Calculated properties

formula	case	theory	remark	result
wz-GaN:Mg,Ti with 8.33% Mg and 8.33% Ti as percentages of all cation sites	stress-free, Ga40Mg4Ti4N48 SQS supercell, one configuration, monodomain	PBEsol	the same calculation in r2SCAN+rVV10 missed its lab check	piezoelectric strain constant d33 4.2 pm/V; piezoelectric strain constant d31 -1.9 pm/V; piezoelectric strain constant d15 -3.1 pm/V; substrate-clamped piezoelectric response d33,f along c 3.02 pm/V
cation–anion codoped Pca2₁ Hf0.5Zr0.5O2 (Gd on 3.12% of cation sites, F on 1.56% of anion sites)	unstressed, one Zr16Hf15GdO63F special quasi-random structure, single-domain, long axis labelled 1, positive 3 along the polarization relative to the fluorite parent phase	HSE06	not checked against measurements	piezoelectric strain constant d33 -1.7 pm/V; piezoelectric strain constant d31 -4.1 pm/V; piezoelectric strain constant d32 -1.9 pm/V; piezoelectric strain constant d15 -3.8 pm/V; piezoelectric strain constant d24 6.3 pm/V; substrate-clamped piezoelectric response d33,f along c -3.38 pm/V